Computed values

At the PET-OMAD-S (machine-learned potential) level, Pd2La2SiAs (P-6m2, #187) shows a C44 of 27.75 GPa, a Voigt-Reuss-Hill Poisson ratio ν_VRH of 0.368, an isotropic aggregate V_P of 4.093 km/s, a transverse acoustic velocity v_T in polycrystalline form of 1.870 km/s and a θ_D^el of 225.1 K.

According to TM, a neutral missing In atom (v_In) (site 1 of 2) in Al2In2BAs5 (R3m, #160) (40-atom cell, μ_i = μ_i(pure element)) (remark: doubtful: it includes the strain energy of another functional's geometry) has a defect formation energy of 1.85 eV.

At the DFT-HSE06 level, Cd6S4SeTe (P3m1) shows a computed max. energy gap near E_F of 0.737 eV and a computed energy separation between the highest filled and lowest empty states of 0.737 eV.

According to DFT-r2SCAN, the (100) surface of In3GaAlSb5 (Imm2) (9.0 Å film) has a computed E_gap of 0.83 eV.